Computed values

hybrid DFT (HSE06) predicts that TlNbOBr4 [C2] has a calculated VBM–CBM gap of 1.79 eV.
RS-DDH+SOC gives GaAl2Te3 [C2/m] a calculated VBM–CBM gap of 1.98 eV.
BEEF-vdW predicts that CGe12Si3 [P3m1] has a calculated VBM–CBM gap of 0.00 eV.
PBEsol+DMFT gives Ti2SiC [R3m] a calculated VBM–CBM gap of 0.00 eV.